Computed values

[r2SCAN+rVV10] α-cristobalite SiO2(101) with 4.9 single silanols per nm², reaction O-SiH2(NEt2)* + O → O-SiH(NEt2)* + OH (hydrogen abstraction by a radical; following O-H* + SiH2(NEt2)2 → O-SiH2(NEt2)* + HNEt2; the grafted Si is bonded to one O of the surface), 1.63 nm² cell (remark: the saddle may be that of another motion): O-H distance at the transition state (a bond that the reaction forms) = 2.37 Å, Si-H distance at the transition state (a bond that the reaction breaks) = 1.49 Å, lower bound on the transition state's imaginary frequency = 41 cm-1
[B2GP-PLYP-D3(BJ)//ωB97X-D3(BJ)] Ir(CO)₂(NO)⁻ + CO channel of dissociative attachment to Ir(CO)₃(NO) in the gas phase (remark: not checked against measurements; spin-contaminated): thermochemical threshold energy at 0 K = -0.22 eV
[RPBE//rev-vdW-DF2] SiBr₃CH₃ on Si-terminated C54-TiSi₂(111) (remark: the same calculation in rev-vdW-DF2 missed its lab check): adsorption energy (negative if bound) = 0.26 eV, formation energy (against CH4(g), SiH4(g), HBr(g) and H2(g)) = -1.60 eV
[r2SCAN ΔSCF on r2SCAN+rVV10 geometries] gaseous tricarbonyl(2,3-dimethylbutadiene)ruthenium (Ru(dmbd)(CO)3), C atom (bonded to 3 C and Ru; one of 2 alike), free molecule (remark: its lab check passed, but lacked some of these elements): core-level C 1s binding energy (from the vacuum level, calibrated to one measured line) = 291.02 eV, core-level C 1s binding-energy shift (relative to C bonded to 4 H in gaseous CH4) = 0.18 eV, initial-state part of the C 1s shift (relative to C bonded to 4 H in gaseous CH4) = 2.00 eV, final-state (screening) part of the C 1s shift (relative to C bonded to 4 H in gaseous CH4) = -1.82 eV
[r2SCAN + harmonic transition-state theory] an N dangling bond (backed by two Si and one Ga) near the interface of Si3N4 on the polar faces of GaN, 1.1 Å into the amorphous Si3N4 from interface 1, the Ga face, (0001), of GaN against Si3N4, total charge 0, reaction: N• + H2 → N-H + H (remark: one path at one site in one model; the released atom ends up bonded, not free; the products have a lower arrangement; only H's modes are counted; no tunnelling; not checked against measurements): kinetic isotope effect on the reverse rate, hydrogen over deuterium (at 125 °C) = 1.0, kinetic isotope effect on the reverse rate, hydrogen over deuterium (at 400 °C) = 1.1
[PBEsol on HSE06 geometries] rocksalt MgO, boron incorporated on the magnesium sublattice, charge 0, spin 1/2, about C3v symmetry, nucleus: Mg with 6 O at 1.96 to 2.13 Å, 4.7 Å from the atom with the most spin, mean of 3 alike (remark: the isotropic part lacks core polarization): isotropic ²⁵Mg hyperfine coupling a = -5.17 MHz, axial ²⁵Mg hyperfine coupling b (A∥ = a + 2b) = -0.14 MHz
[r²SCAN] amorphous In-Zn-O with In:Zn = 1:1, O atom (bonded to 2 In and 2 Zn at 1.93 to 2.37 Å), non-defective cell, melt-quench realization 3 (remark: such values missed their lab check; a learned potential made the glass): quadrupole coupling C_Q of ¹⁷O = -1.63 MHz, field-gradient asymmetry η = 0.55
[ωB97M-V//ωB97X-D3(BJ)] gas-phase dissociative ionization e⁻ + Al(CH2Ph)Cl2 → AlCl2 + CH2Ph⁺ + 2 e⁻ (remark: not checked against measurements): thermochemical threshold energy at 0 K = 10.26 eV
[r²SCAN] InGaZnO₄ in a low-density amorphous state at 5.24 g/cm³, In atom (bonded to 6 O; 3.57 Å from the defect) at interstitial H (charge -1; as a hydroxyl; nearest metals Ga at 2.5 Å, In at 2.6 Å, In at 2.8 Å, In at 2.8 Å and In at 3.1 Å) (remark: not checked against measurements; a learned potential made the glass; metals trap two of the electrons, and in HSE06 such forms are almost never as stable as charge +1; without the cell's charged background, about 0.2 eV higher per unit of positive charge; with the core hole its sign may differ): initial-state In 1s binding-energy shift (relative to its element's mean in the defect-free film) = 0.13 eV, initial-state In 1s binding-energy shift (relative to the same atom without the defect) = 0.20 eV
[ωB97X-D3(BJ)] gaseous GaHCl2⁺, doublet, cation of: dichlorohydridogallium: Hirshfeld charge on the Ga atom = 0.72 e, Hirshfeld charge on the H atom = 0.02 e, Hirshfeld charge on each Cl atom = 0.13 e, Hirshfeld spin population on the Ga atom = 0.01, Hirshfeld spin population on the H atom = 0.00, Hirshfeld spin population on each Cl atom = 0.50
[r²SCAN] diamond cubic Si, gallium-vacancy complex, spin magnetic moments of 1 and 2 μB in charge states 0 and -1, respectively (remark: the spin is unsure; such values missed their lab check): relaxation energy (charge 0, from the geometry of charge -1) = 0.08 eV, Huang Rhys factor (charge 0, from the geometry of charge -1) = 7.0, effective phonon energy (charge 0, along the 0/-1 configuration coordinate) = 12 meV, relaxation energy (charge -1, from the geometry of charge 0) = 0.14 eV, Huang Rhys factor (charge -1, from the geometry of charge 0) = 9.8, effective phonon energy (charge -1, along the 0/-1 configuration coordinate) = 14 meV
[RPBE ΔSCF on r2SCAN+rVV10 geometries] Ir(111)-(2×2) with 0.25 ML of O in fcc sites, surface Ir atom (bonded to 2 H, O and 9 Ir, and to C of the adsorbate; 0.9 Å below the adsorbate-free surface's top heavy atom) beside reacted Ta(NMe2)5 (split into C10H28N5Ta (on Ir and O) and 2 × H (on Ir)), surface coverage 0.98 nm⁻² (remark: its lab check passed, but had no case like this; other products may be lower): core-level Ir 4f7/2 binding energy (from the Fermi level, calibrated to one measured line) = 60.80 eV, core-level Ir 4f7/2 binding-energy shift (relative to the substrate's own line) = -0.01 eV
[r²SCAN] alpha-quartz GeO₂ (P3₁21, no. 152), carbon interstitial, in the most stable geometry along its diffusion pathway (remark: a rival form or path lies close; not checked against measurements): relaxation volume (charge 0) = 18.4 Å³
[ωB97M-V//ωB97X-D3(BJ)] gaseous AgO, name: silver monoxide: Ag 5s share of the extra electron's orbital in the relaxed anion = 76 %, O 2p share of the extra electron's orbital in the relaxed anion = 6 %, share of the extra electron's orbital in the relaxed anion that lies outside the free atoms' occupied shells = 16 %, root-mean-square radius of the extra electron's orbital in the relaxed anion = 2.3 Å
[r²SCAN] oxygen vacancy near the a-Al₂O₃/a-InGaZn₄O₇ interface, 0.4 Å into the amorphous Al2O3 from interface 2, total charge +2, reaction: H in the O vacancy + H on a nearby anion → the vacancy + H2 (remark: one path at one site in one model; an end point may not be fully relaxed; not checked against measurements): reaction energy (final less initial state) = 0.75 eV
[a collision-limit estimate on ωB97M-V//PBE0-D3(BJ)] gas-phase reaction W(C2Me2)(CO)5 → W(CO)5 + butyne, C2Me2: 2-butyne, butyne: 2-butyne (remark: not checked against measurements): log10 of an upper bound on the high-pressure rate constant in s⁻¹ (200 °C) = 3.6, log10 of an upper bound on the high-pressure rate constant in s⁻¹ (300 °C) = 6.1, log10 of an upper bound on the high-pressure rate constant in s⁻¹ (400 °C) = 7.9
[HSE06 on r2SCAN geometries] amorphous In-Ga-Zn oxide (In:Ga:Zn = 3:2:1), O atom (bonded to 2 In and 1 Ga; 3.06 Å from the defect) at an O vacancy holding one H (charge -1; as H on metal; the missing O was bonded to 2 In and 2 Ga; nearest metals Ga at 2.0 Å, In at 2.1 Å, In at 2.2 Å, Ga at 2.2 Å and In at 3.5 Å) (remark: such values missed their lab check; a learned potential made the glass; metals trap two of the electrons, and in HSE06 such forms are almost never as stable as charge +1): quadrupole coupling C_Q of ¹⁷O = 5.84 MHz
[RPBE//rev-vdW-DF2] cyclo-CH₂CH₂CH₂CH₂CH₂/RhAl(110) (Al/Rh termination) (remark: the same calculation in rev-vdW-DF2 missed its lab check): adsorption energy (negative if bound) = 0.27 eV, formation energy (against CH4(g) and H2(g)) = 4.38 eV
[LAK on r2SCAN geometries] amorphous In-Zn oxide (In:Zn = 1:3), Zn atom (bonded to 4 O; 3.21 Å from the defect) at an O vacancy (charge +2; the missing O was bonded to 4 Zn; nearest metals Zn at 2.4 Å, Zn at 2.5 Å, Zn at 2.5 Å, Zn at 2.6 Å and Zn at 2.8 Å) (remark: such values missed their lab check; a learned potential made the glass; the sign means little, as η is near 1): quadrupole coupling C_Q of ⁶⁷Zn = -12.9 MHz
[RPBE//rev-vdW-DF2] CH₃CH₂CH₂C(a) → CH₃CH₂CHC(a) + H(a) on IrAl(110)-Al/Ir (remark: not checked against measurements): reaction energy (each species adsorbed separately) = 0.00 eV
[CCSD(T)//ωB97X-D3(BJ)] dissociative attachment of a free electron to C₂H₃ (gas phase, products CH₂C⁻ and H), parent molecule: vinyl radical (remark: not checked against measurements): thermochemical threshold energy at 0 K = 2.87 eV
[optB88-vdW//rev-vdW-DF2] BH3 adsorbed on Rh(111) precovered with 7.0 Cl per nm², 1.01 nm² cell (remark: the same calculation in rev-vdW-DF2 missed its lab check on clean surfaces): adsorption energy (negative if bound) = -1.27 eV, change in adsorption energy from the clean surface (positive if weaker) = 1.17 eV
[transition-state theory on rev-vdW-DF2//r2SCAN+rVV10] clean TiN(100) surface, reaction [C4H9O3P]H* + Ru(EtCp)(dmpd) → [C4H9O3P]Ru(EtCp)* + Hdmpd (Ru(EtCp)(dmpd) = (2,4-dimethylpentadienyl)(ethylcyclopentadienyl)ruthenium) at a full inhibitor layer of butylphosphonic acid (bound by BuPO3H2 → PC4H10O3* + ½ H2; 5.6 per nm²), in-plane cell area 1.78 nm², pressure of the gas 10 Pa (remark: not checked against measurements; from a constrained structure, not a true saddle; with estimated vibrations): log10 of the reaction probability per collision (250 °C) = -88.0
[HISS + transition-state theory with a kT/h prefactor] O vacancy near the interface between amorphous SiO₂ and monolayer MoS₂, SiO₂ on top, 2.5 Å into the amorphous SiO2 from interface 1, total charge 0, reaction: Si-Si + H2O → Si-OH + H-Si (remark: one path at one site in one model; not checked against measurements): log10 of the zero-point-corrected reverse rate per second (at 125 °C) = -31.7, log10 of the zero-point-corrected reverse rate per second (at 400 °C) = -13.2
[r2SCAN+rVV10] trigonal Te (P3₁21, no. 152), aluminum interstitial: distance from the Al atom to its nearest neighbour, Te (charge +3) = 2.60 Å, distance from the Al atom to its nearest neighbour, Te (charge +1) = 2.58 Å, distance from the Al atom to its nearest neighbour, Te (charge 0) = 2.58 Å
[LAK on r2SCAN geometries] a-In–Ga–Zn–O with cation ratio In:Ga:Zn = 1:3:6, O atom (bonded to 1 In, 1 Ga and 1 Zn; 3.91 Å from the defect) at an O vacancy holding two H (charge +2; as one H on metal and a hydroxyl; the missing O was bonded to 1 In, 1 Ga and 1 Zn; nearest metals Ga at 2.1 Å, Zn at 2.5 Å, In at 2.7 Å, Zn at 3.3 Å and Ga at 3.5 Å) (remark: such values missed their lab check; a learned potential made the glass): quadrupole coupling C_Q of ¹⁷O = 5.70 MHz
[rev-vdW-DF2//PBE0-D3(BJ)] gas-phase reaction Hf(N(CH3)2)3Cp → HfH(N(CH3)2)2Cp + CH3NCH2 (remark: not checked against measurements): reaction enthalpy at 298 K = 173.0 kJ/mol
[RPBE//rev-vdW-DF2] atomic Cl adsorbed on Mo(110) precovered with 6.2 I per nm², 1.12 nm² cell (remark: the same calculation in rev-vdW-DF2 missed its lab check on clean surfaces): adsorption energy (negative if bound) = -3.11 eV, change in adsorption energy from the clean surface (positive if weaker) = 0.72 eV
[r²SCAN] TaC (Fm-3m), Ag migration by the interstitial mechanism: Bader charge of Ag (in the lowest state) = -0.68 e, magnetic moment of Ag (in the lowest state) = 0.0 μB, relaxation volume (in the lowest state) = 24.1 Å³, shortest Ag-C distance (in the lowest state) = 2.08 Å, shortest Ag-Ta distance (in the lowest state) = 2.50 Å
[ωB97M-V/SMD//B3LYP-D4] second transition state in the aqueous cleavage of the Si-C bond of Si(OH)3-CH2SiH3 (a cluster model of SiC or SiCO) by two HF, 3 further explicit waters, etchant at 1 mol/L, its parts already together, associative path; at this point: Si-C breaks and H transfer: Si-C Wiberg bond order (bond to the leaving group) = 0.42, intrinsic atomic orbital charge on the central Si = 1.88 e, intrinsic atomic orbital charge on the leaving C = -1.14 e
[r²SCAN] O_i defect in amorphous Ga-Zn oxide, cation ratio Ga:Zn = 1:5, at the position where it settles into a peroxide moiety at charge 0, one O threefold coordinated by Zn at 2.03, 2.04 and 2.06 Å, the other twofold at 1.93 and 2.10 Å (remark: a learned potential made the glass; not checked against measurements, and a related check on crystals missed; a single hole may be bound too weakly; one site in one model): transition level below conduction band (0/-1) = 0.79 eV, transition level below conduction band (-1/-2) = 0.65 eV, transition level above valence band (0/-1) = 0.59 eV, transition level above valence band (-1/-2) = 0.74 eV
[r2SCAN+rVV10] P42/nmc tetragonal Hf₀.₅Zr₀.₅O₂, Y on 6.25% of cation sites, compensating O vacancies on 1.56% of O sites, coherent with the (111) plane of the polar phase at +2% biaxial strain, in its own most stable orientation, one SQS supercell (Hf₁₅Zr₁₅Y₂O₆₃) (remark: this method missed its lab check; the tetragonal cell is distorted, and is tetragonal only on average): mean static permittivity (at fixed strain) = 35.8, static permittivity normal to the film (at fixed strain, with its fourfold axis at about 55° to the film's normal) = 26.2, lowest principal static permittivity (at fixed strain) = 19.9, middle principal static permittivity (at fixed strain) = 31.1, highest principal static permittivity (at fixed strain) = 56.5